Simulation summary

## Y4As3Sb in Cmmm, Se substituting for As (site 1 of 2), 1 in 12
r2SCAN results
average DOS within approximately ±0.4 eV of the Fermi level: 0.119 states/eV per atom

## ZrPdSi in Pnma, Mn substituting for Pd, 1 in 8
r2SCAN+rVV10 results
remark: doubtful: it includes the strain energy of another functional's geometry
ΔE_sub: 0.9 eV

## Nb6WMo5 in Immm, (001) slab, film 20.3 angstroms in thickness
r2SCAN results
work function φ: 4.5 eV

## Ca2RhPt3Sn4 in P-4m2, neutral Sn vacancy (site 1 of 3), 30-atom supercell
r2SCAN+SOC results
average DOS within approximately ±0.4 eV of the Fermi level: 0.499 states/eV per atom

## KNa2YCl6 in R3
HSE06 results
atomic volume: 29 Å3/atom

## Ba2Zn in I4/mmm
PBEsol results
atomic volume: 40 Å3/atom

## V2NbTa2C5 in R3m, neutral vanadium vacancy (site 1 of 2), 40-atom supercell
r2SCAN results
average DOS within approximately ±0.4 eV of the Fermi level: 0.358 states/eV per atom

## L12 VRh3
AM05 results
average DOS within approximately ±0.4 eV of the Fermi level: 0.766 states/eV per atom